DFT results

1. a-In-Zn-O (cation ratio In:Zn = 2:1), In atom (bonded to 5 O; 3.02 Å from the defect) at interstitial H (charge -1; as H on metal; nearest metals Zn at 1.7 Å, In at 2.1 Å, In at 2.2 Å, In at 3.0 Å and In at 3.0 Å): r²SCAN (remark: not checked against measurements; a learned potential made the glass; usually not the lowest form at this charge; without the cell's charged background, about 0.2 eV higher per unit of positive charge; with the core hole its sign may differ) initial-state In 1s binding-energy shift (relative to its element's mean in the defect-free film) 0.27 eV, initial-state In 1s binding-energy shift (relative to the same atom without the defect) -0.03 eV
2. ZnTe (space group F-43m), interstitial H, charge -1, C2v symmetry, local vibrational mode: the 3rd highest of 4, a bend or wag of H across its bonds to Zn and Zn: r²SCAN isotope shift of the harmonic wavenumber (D in place of the defect's H) -197.4 cm-1, harmonic H/D wavenumber ratio (D in place of the defect's H) 1.410
3. Cl loss from adsorbed SiCl4 to give SiCl3* and Cl* on Ni/Si-terminated NiSi(111) with 7.8 atoms/nm² of predeposited Ni, periodic surface cell of 1.16 square nanometres: RPBE//rev-vdW-DF2 (remark: DFT didn't follow the whole path; it binds differently on the clean surface) energy of the transition state less that on the clean surface, both relative to the gas -0.72 eV
4. fluorinated bixbyite In2O3(111), with 3.4 F per nm², ligand transfer F* + Al(C2H5)3 → C2H5* + AlF(C2H5)2, which hands C2H5 to a top In atom (originally bonded to 3 O and 3 F), 1.78 nm² cell: HSE06-D3(BJ)//r2SCAN+rVV10 (remark: not checked against measurements) reaction energy (from the separated reactants to the separated products) -0.30 eV, reaction energy (from the separated reactants to the adsorbed products, before desorption) -2.88 eV, desorption energy of the gaseous product 2.58 eV
5. Si2N2O/Si(001), Si atom (bonded to 2 O at 1.58 to 1.66 Å and 2 N at 1.72 to 1.87 Å; 2.5 Å from the defect's centre; 1.4 Å into the amorphous Si2N2O from the interface) at a Si dangling bond (backed by two N and one O) (charge +1; 3.6 Å into the amorphous Si2N2O from the interface) in a stack: PBEsol ΔSCF on HSE06 geometries (remark: atoms' shifts narrowly missed their lab check; one small model of the interface; the frozen core made Si's shifts 12% too large in test molecules; includes this model's interface dipole) core-level Si 2p binding-energy shift (relative to the mean line inside the Si without the defect) 3.94 eV, initial-state part of the Si 2p shift (relative to the mean line inside the Si without the defect) 2.60 eV, final-state (screening) part of the Si 2p shift (relative to the mean line inside the Si without the defect) 1.34 eV
6. GaP (F-43m) with Mg replacing 1.56% of the Ga atoms (3.9×10²⁰ cm⁻³), periodic dopants in charge state q = 0, undoped lattice parameters from r2SCAN, w/o SOC: r²SCAN (remark: the same calculation in HSE06 missed its lab check) computed change in the band gap on doping (between the host-like band edges) -0.015 eV
7. initially clean Cu(111) surface with H at a coverage of 1.5 × 10¹⁴ cm⁻², recoil ejection of CuH from the surface, recoil of 4.856 eV along the outward normal given to the entire CuH group with the ligands it shares with neighbours, 9 Cu–Cu and 2 H–Cu surface bonds, Cu 0.96 Å beneath the top atom, cell area 0.66 nm², 0 K, one trajectory: r2SCAN molecular dynamics gain in potential energy (at 13.99 fs) 0.34 eV, gain in potential energy (at 29.39 fs) 0.99 eV, gain in potential energy (at 44.79 fs) 1.74 eV, gain in potential energy (at 62.39 fs) 2.60 eV, gain in potential energy (at 82.19 fs) 3.36 eV, gain in potential energy (at 110.79 fs) 4.01 eV
8. B4 zinc(II) oxide, N_O-Li_i, charge +1, spin 1/2, about Cs symmetry, nucleus: O with 4 Zn at 1.94 to 2.01 Å, 3.24 Å from the atom with the most spin, mean of 2 alike: HSE net p spin on the atom (in its PAW sphere) 0.029 electrons
9. Y-doped polar orthorhombic HfO2 (Pca2₁) with Y on 6.25% of cation sites and charge-compensating vacancies on 1.56% of O sites, film orientation (111), biaxial strain +2%, one Hf30Y2O63 SQS, switching path: uniform, polar ↔ spacer layer swap: GGA-PBEsol (remark: not checked against measurements; another path to the same state is lower) switching barrier 71.1 meV per formula unit
10. Zr(CH3CH(CH2)CH3)F3(ads) → ZrF3(ads) + CH3CH(CH2)CH3(ads) on D0₂₃ ZrAl3(110) (Al-terminated): rev-vdW-DF2 Zr-C distance in the transition state (breaking bond) 2.73 Å, magnitude of the transition state's imaginary frequency (rigid slab) 35 cm-1, net Bader charge on the adsorbate in the transition state -1.33 e, zero-point correction to the forward barrier -0.01 eV
11. CoSi2 (space group Fm-3m), Rh on Si's site, rich limits set by the pure elements or spontaneous vacancies, ignoring other compounds: PBEsol on r2SCAN geometries (remark: not checked against measurements) solution energy (Co-rich, Rh from bulk Rh) 0.09 eV, solution energy (Si-rich, Rh from bulk Rh) 0.96 eV
12. monoclinic HfO2 (space group P21/c), Lu on Hf's site next to Sn on Hf's site, charge +1, spin 1, about C1 symmetry, nucleus: O with 3 Hf at 2.14 to 2.21 Å and 1 O at 2.26 Å, 4.52 Å from the atom with the most spin: HSE principal ¹⁷O hyperfine value (smallest in size) 19.8 MHz, principal ¹⁷O hyperfine value (middle in size) 20.1 MHz, principal ¹⁷O hyperfine value (largest in size) -123 MHz, core-polarization part of the isotropic ¹⁷O hyperfine coupling 40.9 MHz